Computed values

- ordered FeSe₀.₅Te₀.₅ [P6̄m2], (112̄0)-oriented surface, 7.8 Å film: DFT-PBEsol γ_surf 0.79 J m⁻²
- h-zirconium ruthenium phosphide, (101̄0)-oriented surface, 5.6 Å film: MACE-MPA-0 (machine-learned potential) γ_surf 2.02 J m⁻²
- vacancy-ordered double perovskite cesium platinum iodide, (111)-oriented surface, 19.5 Å film: CHGNet 0.3.0 (machine-learned potential) γ_surf 0.02 J m⁻²
- Ag₂CuSn [Pmn2₁], (100)-oriented surface, 9.2 Å film: DFT-PBEsol γ_surf 0.81 J m⁻²
- lithium hexafluorotitanate (Li₂TiF₆) [P4₂/mnm], (001)-oriented surface, 4.5 Å film: DFT-PBEsol γ_surf 0.28 J m⁻²
- orthorhombic barium bromide, (001)-oriented surface, 9.9 Å film: DFT-r2SCAN γ_surf 0.23 J m⁻²
- Li3GaAl2O6 [C2/m], (100) surface, 4.3 Å film: DFT (LDA) (remark: doubtful: it includes the strain energy of another functional's geometry) γ_surf 2.41 J m⁻²
- IrLaSi₃ [I4mm], (100)-oriented surface, 6.4 Å film: PET-OMat-S (machine-learned potential) γ_surf 1.21 J m⁻²
- gamma-NOTa, (100)-oriented surface, 18.7 Å film: DFT (LDA) (remark: doubtful: it includes the strain energy of another functional's geometry) γ_surf 1.23 J m⁻²
- rock-salt zinc oxide [Fm3̄m], (110)-oriented surface, 9.2 Å film: PBE+D3 (remark: doubtful: it includes the strain energy of another functional's geometry) γ_surf 1.77 J m⁻²
- MnZn [Pm3̄m], (110)-oriented surface, 8.5 Å film: WC (remark: not the ground state; doubtful: it includes the strain energy of another functional's geometry) γ_surf 1.84 J m⁻²
- L10 NiFe [P4/mmm], (110) surface, 8.7 Å film: DFT-PBE (remark: doubtful: it includes the strain energy of another functional's geometry) γ_surf 2.61 J m⁻²